Computed values

crystal  symmetry  system  theory  result
Pt₄Co₅  Fm3̄m, No. 225  -  r2SCAN  density 15.09 g/cm³; energy above competing phases 99 meV/atom; cohesive energy 5.19 eV/atom; states at Fermi level 0.75 per eV per atom
antiperovskite CuCo₃N  -  -  OFR2  largest atomic moment 1.38 μB; magnetisation 1.03 T; size of the spin polarisation at Fermi level 60 %; lead of parallel spins over the best other order 53 meV per magnetic atom
3R-RhCuO₂  -  temperature: 600, bands: hse06, carriers: holes, doping: 19  AMSET without the carriers' screening of phonons (r2SCAN's bands fitted to HSE06's, with spin-orbit coupling)  Seebeck coefficient with 10¹⁹ holes per cm³ at 600 K by AMSET 593 μV/K
MgSi(BO3)2  R-3  temperature: 300  Boltzmann equation in r2SCAN  mean lattice thermal conductivity at 300 K by the Boltzmann equation in r2SCAN 25.48 W/(m K); lattice thermal conductivity in r2SCAN at 300 K in the worst direction 16.7 W/(m K); ratio of the best direction's lattice thermal conductivity to the worst's at 300 K by the Boltzmann equation in r2SCAN 1.79; mean width of the phonons, as a share of their frequency, at 300 K by the Boltzmann equation in r2SCAN 0.69 %; share of the lattice thermal conductivity that is tunnelling between modes at 300 K by the Boltzmann equation in r2SCAN 1.28 %
Ba₂SbO₆As  Cc, No. 9  -  HSE06  calculated least direct gap 3.68 eV; calculated band gap with spin-orbit coupling 3.66 eV; density 4.71 g/cm³; energy above competing phases 50 meV/atom
Ga₂Rh₃Na  P6/mmm, No. 191  -  r2SCAN  shear modulus 54 GPa; Young's modulus 142 GPa
AlMo₂Ge₃  P4mm, No. 99  -  Meep, on r2SCAN  wire-grid extinction ratio at 365 nm 48.3 dB; wire-grid transmittance at 365 nm 58 %
RbNa2Bi  Fm-3m  -  r2SCAN+rVV10  volume 31.3 Å³/atom